subsurface interstitial O under the Si-terminated Mo3Si(110) surface, the most weakly bound atom of an adsorbed layer of 4.4 O atoms/nm² (3 per cell), with the others left on the surface, most stable site 2.15 to 4.3 Å deep | rev-vdW-DF2 | vibrational frequency of O in the fixed host (lowest of three modes) 473 cm⁻¹ | vibrational frequency of O in the fixed host (middle of three modes) 546 cm⁻¹ | vibrational frequency of O in the fixed host (highest of three modes) 684 cm⁻¹
transition state for diffusion of O into the Si-terminated MnP-type RhSi(011) surface, axes b < a < c, 1.3 O atoms/nm², between its most stable site up to 2.15 Å deep and that 2.15 to 4.3 Å deep | rev-vdW-DF2 | vibrational frequency of O in the fixed host (lower of two modes across the path) 361 cm⁻¹ | vibrational frequency of O in the fixed host (higher of two modes across the path) 597 cm⁻¹
interstitial O in the Cu(100) subsurface, areal oxygen concentration 1.7 nm⁻², lowest-energy configuration with the atom 2.15–4.3 Å below the surface | rev-vdW-DF2 | vibrational frequency of O in the fixed host (lowest of three modes) 339 cm⁻¹ | vibrational frequency of O in the fixed host (middle of three modes) 400 cm⁻¹ | vibrational frequency of O in the fixed host (highest of three modes) 404 cm⁻¹
transition state for diffusion of O into the ferromagnetic Ni(111) surface, O coverage 2.1 atoms/nm², between the most stable subsurface sites at depths of up to 2.15 Å and 2.15–4.3 Å | rev-vdW-DF2 | vibrational frequency of O in the fixed host (lower of two modes across the path) 686 cm⁻¹ | vibrational frequency of O in the fixed host (higher of two modes across the path) 690 cm⁻¹
transition state for diffusion of O into the Si-terminated tetragonal WSi2(112) surface, O coverage 1.2 atoms/nm², between the most stable subsurface sites at depths of up to 2.15 Å and 2.15–4.3 Å | rev-vdW-DF2 | vibrational frequency of O in the fixed host (lower of two modes across the path) 426 cm⁻¹ | vibrational frequency of O in the fixed host (higher of two modes across the path) 623 cm⁻¹
interstitial O in the subsurface of Al-terminated θ-CuAl2(001), 4 O adatoms per cell (5.5 nm⁻²), the most weakly bound one moved to its preferred site between 2.15 and 4.3 Å deep while the rest remain adsorbed | rev-vdW-DF2 | vibrational frequency of O in the fixed host (lowest of three modes) 357 cm⁻¹ | vibrational frequency of O in the fixed host (middle of three modes) 394 cm⁻¹ | vibrational frequency of O in the fixed host (highest of three modes) 506 cm⁻¹
transition state for diffusion of O into the stepped Ir(211) surface, adsorbed oxygen at 9.6 atoms per nm² (7 per cell), only the most loosely bound atom going subsurface, between its most favorable sites on the surface and at most 2.15 Å below it | rev-vdW-DF2 (remark: rough, as the saddle is mainly a motion of other atoms; the saddle leads to a state with another adatom moved) | vibrational frequency of O in the fixed host (lower of two modes across the path) 537 cm⁻¹ | vibrational frequency of O in the fixed host (higher of two modes across the path) 594 cm⁻¹
transition state of oxygen in-diffusion at the Al–Sc-terminated Al3Sc(111) surface, O coverage 1.1 atoms/nm², between the most stable subsurface sites at depths of up to 2.15 Å and 2.15–4.3 Å | rev-vdW-DF2 | vibrational frequency of O in the fixed host (lower of two modes across the path) 382 cm⁻¹ | vibrational frequency of O in the fixed host (higher of two modes across the path) 582 cm⁻¹
atomic O on the Al-terminated Al3Ta(110) surface, 1.4 O atoms/nm², most stable site | rev-vdW-DF2 | vibrational frequency of O in the fixed host (lowest of three modes) 254 cm⁻¹ | vibrational frequency of O in the fixed host (middle of three modes) 436 cm⁻¹ | vibrational frequency of O in the fixed host (highest of three modes) 599 cm⁻¹
transition state for diffusion of O into the Al-terminated γ-TiAl(110) surface, indices of the four-atom cell, 1.5 O atoms/nm², between its most stable site on the surface and that up to 2.15 Å deep | rev-vdW-DF2 | vibrational frequency of O in the fixed host (lower of two modes across the path) 376 cm⁻¹ | vibrational frequency of O in the fixed host (higher of two modes across the path) 629 cm⁻¹
O at a subsurface interstitial site of Si-terminated TaSi2(10-12), 1.0 × 10¹⁴ O atoms/cm², most stable position down to a depth of 2.15 Å | rev-vdW-DF2 | vibrational frequency of O in the fixed host (lowest of three modes) 279 cm⁻¹ | vibrational frequency of O in the fixed host (middle of three modes) 377 cm⁻¹ | vibrational frequency of O in the fixed host (highest of three modes) 652 cm⁻¹
transition state for diffusion of O into the Si-terminated C54-TiSi2(111) surface, axes a < b < c, the most weakly bound atom of an adsorbed layer of 4.4 O atoms/nm² (3 per cell), with the others left on the surface, between its most stable site up to 2.15 Å deep and that 2.15 to 4.3 Å deep | rev-vdW-DF2 (remark: the clean surface is partly reconstructed) | vibrational frequency of O in the fixed host (lower of two modes across the path) 466 cm⁻¹ | vibrational frequency of O in the fixed host (higher of two modes across the path) 580 cm⁻¹
transition state of oxygen in-diffusion at the Al–Ir-terminated IrAl(110) surface, oxygen coverage 2.0 nm⁻², connecting the most favorable sites on the surface and at most 2.15 Å beneath it | rev-vdW-DF2 | vibrational frequency of O in the fixed host (lower of two modes across the path) 203 cm⁻¹ | vibrational frequency of O in the fixed host (higher of two modes across the path) 611 cm⁻¹
subsurface interstitial O under the Al/Ni-terminated NiAl(110) surface, 1.4 O atoms/nm², most stable site 2.15 to 4.3 Å deep | rev-vdW-DF2 | vibrational frequency of O in the fixed host (lowest of three modes) 247 cm⁻¹ | vibrational frequency of O in the fixed host (middle of three modes) 419 cm⁻¹ | vibrational frequency of O in the fixed host (highest of three modes) 517 cm⁻¹
single O atom inserted into amorphous Ti42Si8N50, in one cell, at the most stable site, with nearby atoms Si 1.66, Ti 1.91, Ti 2.32 Å away | r2SCAN (remark: a learned potential made the glass) | vibrational frequency of O in the fixed host (lowest of three modes) 258 cm⁻¹ | vibrational frequency of O in the fixed host (middle of three modes) 482 cm⁻¹ | vibrational frequency of O in the fixed host (highest of three modes) 749 cm⁻¹
the transition state for diffusion of O into the Rh(111) surface, the most weakly bound atom of an adsorbed layer of 5.3 O atoms/nm² (3 per cell), with the others left on the surface, between its most stable site up to 2.15 Å deep and that 2.15 to 4.3 Å deep | rev-vdW-DF2 | vibrational frequency of O in the fixed host (lower of two modes across the path) 688 cm⁻¹ | vibrational frequency of O in the fixed host (higher of two modes across the path) 689 cm⁻¹
single O atom inserted into amorphous Ta75Si25, in one cell, at the most stable site, with nearby atoms Ta 2.13, Ta 2.17, Ta 2.19, Ta 2.21, Ta 2.22, Ta 2.47 Å away | r2SCAN (remark: a learned potential made the glass) | vibrational frequency of O in the fixed host (lowest of three modes) 311 cm⁻¹ | vibrational frequency of O in the fixed host (middle of three modes) 426 cm⁻¹ | vibrational frequency of O in the fixed host (highest of three modes) 498 cm⁻¹
an extra O atom in amorphous WSi2, in one cell, at the most stable site, with nearby atoms Si 1.76, Si 1.77, Si 1.77 Å away | r2SCAN (remark: a learned potential made the glass) | vibrational frequency of O in the fixed host (lowest of three modes) 295 cm⁻¹ | vibrational frequency of O in the fixed host (middle of three modes) 562 cm⁻¹ | vibrational frequency of O in the fixed host (highest of three modes) 617 cm⁻¹
subsurface interstitial O under the Al-terminated Al3Ti(110) surface, 1.4 O atoms/nm², most stable site up to 2.15 Å deep | rev-vdW-DF2 | vibrational frequency of O in the fixed host (lowest of three modes) 251 cm⁻¹ | vibrational frequency of O in the fixed host (middle of three modes) 376 cm⁻¹ | vibrational frequency of O in the fixed host (highest of three modes) 466 cm⁻¹
O at a subsurface interstitial site of Si-terminated CoSi2(111), 2 O adatoms per cell (4.0 nm⁻²), the most weakly bound one moved to its preferred site between 2.58 and 5.16 Å deep while the rest remain adsorbed | rev-vdW-DF2 (remark: a whole plane shifted sideways, so it may depend on the slab's size) | vibrational frequency of O in the fixed host (lowest of three modes) 240 cm⁻¹ | vibrational frequency of O in the fixed host (middle of three modes) 643 cm⁻¹ | vibrational frequency of O in the fixed host (highest of three modes) 707 cm⁻¹
subsurface interstitial O under the Pd(100) surface, 1.6 O atoms/nm², most stable site 2.15 to 4.3 Å deep | rev-vdW-DF2 | vibrational frequency of O in the fixed host (lowest of three modes) 493 cm⁻¹ | vibrational frequency of O in the fixed host (middle of three modes) 502 cm⁻¹ | vibrational frequency of O in the fixed host (highest of three modes) 512 cm⁻¹
the transition state for diffusion of O into the Ni/Si-terminated NiSi(111) surface, axes b < a < c, the most weakly bound atom of an adsorbed layer of 5.2 O atoms/nm² (4 per cell), with the others left on the surface, between its most stable site on the surface and that up to 2.15 Å deep | rev-vdW-DF2 (remark: the layer reconstructs the surface, and other reconstructions may be lower; rough, as the saddle is mainly a motion of other atoms; the saddle leads to a state with a displaced host atom) | vibrational frequency of O in the fixed host (lower of two modes across the path) 267 cm⁻¹ | vibrational frequency of O in the fixed host (higher of two modes across the path) 575 cm⁻¹
subsurface interstitial O under the Ru/Si-terminated CsCl-type RuSi(110) surface, areal oxygen concentration 1.4 nm⁻², lowest-energy configuration with the atom 2.15–4.3 Å below the surface | rev-vdW-DF2 | vibrational frequency of O in the fixed host (lowest of three modes) 428 cm⁻¹ | vibrational frequency of O in the fixed host (middle of three modes) 510 cm⁻¹ | vibrational frequency of O in the fixed host (highest of three modes) 601 cm⁻¹